DFT results

Y$_2$Ir$_3$Rh (R$\bar{3}$m, No. 166), neutral Y antisite on the Rh site (Y$_{Rh}$), supercell size: 24 atoms, reference: pure elements by DFT-PBEsol => formation energy 1.99 eV
U2RhC2 (I4/mmm) by DFT-r2SCAN => density of states within about 0.2 eV of the Fermi level 0.767 states/eV per atom, spin polarisation near the Fermi level 72.87 %, largest spin moment on one atom 1.458 μB